Calculations on the (111) surface of TaCuAl in Amm2 with DFT-r2SCAN yield a surface energy per unit area of 2.5 J m⁻².

Calculations on Ru2Si in Pnma with PBEsol+DMFT at 600 K with a fixed double counting, paramagnetic yield a DMFT spectral gap in the paramagnetic state of 0.0 eV, a ratio of the DMFT effective mass to the band mass of 1.16, a Sommerfeld coefficient γ per formula unit from DMFT of 6.9 mJ/(mol K²), a DMFT instantaneous local magnetic moment of 1.502 μB and a long-lived local magnetic moment (DMFT) of 0.11 μB.

With DFT-r2SCAN, we obtain for Ba3In2O6 in I4/mmm a density of 6.41 g/cm³, an energy relative to competing phases of -16 meV per atom and a cohesive energy (E_coh) of 4.95 eV per atom.

Calculations on RbLiMoO4 in Cc with DFT-HSE06 yield a calculated direct band gap of 6.16 eV and a calculated band gap with SOC of 6.13 eV.

With G0W0@HSE06 with spin-orbit coupling, we obtain for Si2Te in Cmcm an E_inv (G0W0, negative for inverted bands) of 0.80 eV and an energy margin of the topological classification (G0W0) of 0.80 eV.

With DFT-r2SCAN, we obtain for FeCoB2 in P21/m a bulk modulus of 271 GPa.

With r2SCAN+rVV10, we obtain for actinium nitride (AcN) in P63mc a maximum longitudinal piezoelectric constant e33 of 1.56 C/m2, a maximum longitudinal piezoelectric strain coefficient of 67.1 pC/N, a maximum longitudinal piezoelectric voltage coefficient of 258.4 mV m/N, a max. piezoelectric shear coefficient d_shear of 72.0 pC/N, a piezoelectric d coefficient for hydrostatic loading of 16.3 pC/N and a max. k_t² of 17.9 %.

Calculations on the (0001) surface of TiTa2Fe8Al in P3m1 with DFT-r2SCAN yield a surface energy per unit area of 2.3 J m⁻².

With DFT-r2SCAN, we obtain for the (01-12) facet of Ni4TiGeO8 in R3m (remark: may be polar) a surface energy per unit area of 1.1 J m⁻².

Calculations on ScGaTe3 in Cmc21 with DFT-HSE06 yield a calculated direct band gap of 0.91 eV.

With DFT-r2SCAN, we obtain for the (101) facet of Li5PS in P4/mmm (remark: may be polar) a surface energy per unit area of 0.7 J m⁻².

With AFQMC on cohesion (against r2SCAN+rVV10), we obtain for Hg2GeSe4 in I-4 a cohesive energy correction ΔE_coh from AFQMC of -0.11 eV per atom.

Calculations on Sc2In4O9 in P-3c1 with DFT-HSE06 yield a calculated Eg of 4.0 eV.

Calculations on La2Pt8B in Amm2 with DFT-r2SCAN yield an enthalpy of formation of -0.9 eV per atom.

With DFT-r2SCAN, we obtain for RhZn3 in I4/mmm a net magnetization of 0.0 μB/atom.

With DFT-r2SCAN, we obtain for Rb3GaF6 in Fm-3m an average volume per atom of 18 Å3/atom.

Calculations on MgCdSe2 in Pmn21 with r2SCAN+rVV10 yield a net magnetization of 0.0 μB/atom.

Calculations on SmCrS3 in Pnma with DFT-r2SCAN yield an enthalpy of formation of -1.7 eV per atom.

Calculations on CsLi2(OH)3 in Cmcm with DFT-r2SCAN yield a net magnetization of 0.0 μB/atom.

With the RPA on a reaction (on r2SCAN's orbitals), we obtain for SrMgH4 in Cmc21 a RPA decomposition energy per H2 released of 0.95 eV per molecule.

Calculations on the (010) surface of Co2Mn3O8 in Pmn21 with DFT-r2SCAN yield an IP of 6.1 eV.

Calculations on Ba3P14 in P21/c with DFT-r2SCAN yield a modulus of rigidity (G) of 13 GPa and a Young's modulus E of 33 GPa.

With G0W0@r2SCAN, we obtain for C22F14 in C2/m a calculated smallest vertical QP gap minus fundamental QP gap (G₀W₀ without e–h interaction) of 0.04 eV.

With DFT-r2SCAN, we obtain for MnVTe3 in P21/m a bulk modulus of 42 GPa.